{"formula": "Ca5MnP4", "sg": "Cm", "xc": "MACE-MPA-0 (machine-learned potential)", "remark": "not the ground state", "wavenumber of the lowest-lying optical phonon at the Brillouin zone centre (negative if imaginary) [1/cm]": 83.81}
{"formula": "MgCdSeTe (11-20) surface", "sg": "R3m", "case": "4.4 Å film", "xc": "hybrid DFT (HSE06)", "calculated E_gap [eV]": 3.33}
{"formula": "Mo4GaSe8", "sg": "I-4m2", "xc": "DFT (r2SCAN)", "remark": "doubtful: the cell's symmetry or starting geometry may have kept it from a lower structure", "mean density of states in a window of roughly ±0.4 eV centred on EF [states/eV per atom]": 0.461, "spin polarization near EF [%]": -30.09}
{"formula": "Co3Ag2Cu3", "sg": "P3m1", "xc": "DFT (r2SCAN)", "lattice parameter a [angstrom]": 2.627, "unit cell dimension c [angstrom]": 17.23}